DFT results

harmonic transition-state theory on optB88-vdW//rev-vdW-DF2 predicts that the reaction Rh(C2H4)2(Cp)* → Rh(C2H4)2* + (Cp)* on Rh(111) precovered with 7.6 CO per nm² (1.57 nm² cell) (remark: the same calculation in rev-vdW-DF2 missed its lab check on clean surfaces' barriers; any barrier to entering the layer is left out; DFT didn't follow the whole path; may be too fast, as any rise to the separated fragments isn't counted) has a log10 of the unblocked reaction probability per gas-surface encounter at 300 °C (no blocking by the layer) of 0.0.
PBEsol ΔSCF on r2SCAN+rVV10 geometries predicts that an N atom (bonded to N and O, and to Co of the surface) of intact adsorbed N2O on clean Co(0001) surface (surface coverage 1.19 nm⁻²) (remark: at best metastable, as a reacted form is lower) has an EB(N 1s) (EF = 0, calibrated to one experimental line) of 399.40 eV.
HSE06 on r2SCAN geometries gives an O atom (bonded to 2 In and 2 Zn; 3.69 Å from the defect) at an O vacancy holding one H (charge +1; as H on metal; the missing O was bonded to 3 In and 1 Zn; nearest metals In at 2.1 Å, Zn at 2.4 Å, In at 2.6 Å, In at 2.7 Å and In at 3.0 Å) in amorphous In-Zn-O with In:Zn = 2:1 (remark: such values missed their lab check; a learned potential made the glass; includes a lasting rearrangement of the glass; the sign means little, as η is near 1) a ¹⁷O quadrupolar coupling constant C_Q of 2.99 MHz.
r2SCAN+rVV10 predicts that the etch step (*N)2(*NH)SiH + HF(g) + NH3(g) → (*N)2(*NH)SiF + H2(g) + NH3(g) (HF replacing H, with NH3 as the proton's relay) on β-Si3N4(0001) with 6.0 Si-H and 6.0 NH per nm² (1.50 nm² cell) has a final-state length of the newly formed Si–F bond of 1.61 angstrom.
rev-vdW-DF2 predicts that the band of the O-H stretch of hydrogen-bonded OH bonded to Si (the lower in wavenumber of 2 such; one mode per cell) at the reacting site after the step Ge-O-H* + Hf(NMe2)4 → Ge-O-Hf(NMe2)3* + HNMe2 (earlier: GeCl4 binds at O-H and loses Cl as HCl, then H2O replaces the grafted group's Cl with OH, releasing HCl (three times)) on α-cristobalite SiO2(101) with 4.9 single silanols per nm² (1.6 nm² cell) (remark: not checked against measurements; the product may have lower forms) has an absolute IR intensity A per cell (E-field perpendicular to the surface) of 160 km/mol.
hybrid DFT (HSE06) predicts that Ga on Mg's site next to Na on Mg's site in MgO (space group Fm-3m) (charge -1, spin 1/2, about C2v symmetry, nucleus: O with 4 Mg at 2.02 to 2.12 Å, 1 Ga at 2.09 Å and 1 Na at 2.23 Å, 2.09 Å from the atom with the most spin, mean of 2 alike) (remark: this charge is never the stable one) has a principal component of A(¹⁷O) with the smallest absolute value of -103 MHz, an intermediate-magnitude principal value of the ¹⁷O hyperfine tensor of -103 MHz, a largest-magnitude principal value of the ¹⁷O hyperfine tensor of -136 MHz and a core spin-polarisation contribution to A_iso(¹⁷O) of 6.77 MHz.
HSE06 (partly with r2SCAN force constants) + T-matrix and Boltzmann transport gives a Si dopant on a N site (Si_N) in GaN (charge 0, 1 unpaired e⁻, defect conc. 1E20/cm³) (remark: the same calculation in r2SCAN missed its lab check; leaves out scattering by the defect's spin or reorientation; the change in the bonds probably reaches beyond the atoms calculated; from a small supercell, whose images affect the defect strongly) a mean phonon-defect scattering rate at 1 THz (force-constant perturbation only) of 1.1 ns⁻¹, a mean phonon-defect scattering rate at 1.5 THz (force-constant perturbation only) of 7.8 ns⁻¹, a mean phonon-defect scattering rate at 2 THz (force-constant perturbation only) of 38 ns⁻¹, a mean phonon-defect scattering rate at 3 THz (force-constant perturbation only) of 140 ns⁻¹, a mean phonon-defect scattering rate at 4 THz (force-constant perturbation only) of 160 ns⁻¹ and a mean phonon-defect scattering rate at 6 THz (force-constant perturbation only) of 84 ns⁻¹.
DD-PBE0 on HSE06 geometries gives an As dopant on a Ga site (As_Ga) in beta-Ga2O3 (space group C2/m, monoclinic) (charge +1, spin 1/2, on the Ga site with 4 O at a mean 1.84 Å, about Cs symmetry, nucleus: O with 1 As at 1.92 Å and 3 Ga at 2.04 to 2.08 Å, 1.92 Å from the atom with the most spin) (remark: this charge is never the stable one) an a_iso(¹⁷O) of -176 MHz, an electron–nuclear dipolar coupling constant T for ¹⁷O (A∥ = A_iso + 2T) of -40.7 MHz, a nuclear quadrupole coupling constant of ¹⁷O of -4.42 MHz and a ∫(ρ↑ − ρ↓) dV over the atom's Voronoi cell of 0.240 electrons.
DFT (r2SCAN) gives a freestanding 3.11 nm (111) film of Ir (space group Fm-3m, cubic) (14 atomic layers thick, top surface covered by an ordered fluorine overlayer at 7.8 atoms nm⁻², T = 300 K, current ∥ [10-1], from atomic-sphere projections) a fraction of the ballistic conductance carried by layer 6 from the top of 7.1 %, a fraction of the ballistic conductance carried by layer 7 from the top of 6.8 %, a fraction of the ballistic conductance carried by layer 8 from the top of 6.9 %, a fraction of the ballistic conductance carried by layer 9 from the top of 7.1 %, a fraction of the ballistic conductance carried by layer 10 from the top of 6.9 % and a fraction of the ballistic conductance carried by layer 11 from the top of 6.7 %.
PBEsol on r2SCAN+rVV10 geometries predicts that a freestanding (001)-oriented monoclinic Hf0.5Zr0.5O2 (P21/c) thin film with a thickness of 6 cation layers (layer-ordered Hf/Zr, (2×1) surface cell, no adsorbates, 2 Sm on Hf sites with 1 O vacancy per 53 Å² cell, dopants in the first cation layer on the face with the lower pre-doping vacuum level) (remark: the same calculation in r2SCAN+rVV10 missed its lab check; includes a rearrangement of a face with the dopants in the middle) has an energy of segregation from the centre of the film (negative if favourable) of -0.834 eV per Sm.
ωB97M-V/SMD//B3LYP-D4 with no outer waters predicts that aqueous [Hf(C2O4)3(H2O)2]²⁻ (square antiprismatic, singlet, ligand bound by 6 carboxyl O; ligand, in any protonation state: oxalate) has a lowest Wiberg bond index (WBI) among the Hf–carboxyl O bonds of 0.43, a maximum Hf–O(carboxyl) Wiberg bond index (WBI) of 0.48, a smallest Hf–O(water) Wiberg bond index (WBI) of 0.32 and a highest WBI among the Hf–H2O bonds of 0.34.
r2SCAN with HSE06 band edges predicts that a Re dopant on an Al site (Re_Al) in ordered In0.125Al0.875N (space group Cm, monoclinic) (ordered alloy, 4b site with 4 N nearest neighbors at an average distance of 1.90 Å, Δμ_Re = -0.07 eV and Δμ_Al = -3.06 eV relative to the elemental phases) (remark: an unsure finite-size correction; not checked against measurements) has a defect formation energy at the valence band maximum (q = +4) of -2.58 eV, a defect formation energy at the valence band maximum (q = +3) of -2.37 eV and a defect formation energy at the valence band maximum (q = -3) of 17.46 eV.
r2SCAN+rVV10 with spin–orbit coupling predicts that As_W defect in a free-standing 2H-WSe2 monolayer (remark: such values missed their lab check) has a (-/2-) level relative to the valence band maximum of 1.87 eV, a (-/2-) level's depth below the conduction band minimum of -0.45 eV and a defect level ε(-1/-2) with respect to the vacuum level of -3.22 eV.
r2SCAN+rVV10 on rescaled r2SCAN geometries predicts that the bound B–vacancy pair, with the vacancy on the Al site, in NbAl3 (space group I4/mmm, tetragonal) (lowest of the inequivalent Al sites, B coordinated by 4 Nb and 8 Al, vacancy formation included, B referenced to α-rhombohedral B, removed Al referenced to the pure element) (remark: not checked against measurements) has an energy of solution ΔE_sol (ZPE not included) of 1.92 eV.
LAK on r2SCAN geometries predicts that an O atom (bonded to 1 Ga and 2 Zn; 3.18 Å from the defect) at an O vacancy holding one H (charge +1; as H on metal; the missing O was bonded to 4 Zn; nearest metals Zn at 1.9 Å, Zn at 2.0 Å, Zn at 2.0 Å, Zn at 2.4 Å and Zn at 3.1 Å) in amorphous Ga-Zn-O with Ga:Zn = 1:5 (remark: such values missed their lab check; a learned potential made the glass) has a ¹⁷O quadrupolar coupling constant C_Q of 4.22 MHz.
DFT (r2SCAN) gives tetragonal (P42/nmc) HfO2 with La on 3.12% of the cation sites and P on 3.12% of the cation sites (stress-free, one quasi-random Hf30LaPO64 cell) (remark: the same calculation in r2SCAN+rVV10 missed its lab check; the tetragonal cell is distorted, and is tetragonal only on average; linear only in small fields) an εr^S (static, mean) of 43.9, a smallest eigenvalue of the static εr tensor at zero strain change of 21.3, an intermediate principal static dielectric constant at constant strain of 52.5 and a highest principal component of the static clamped-strain permittivity of 58.0.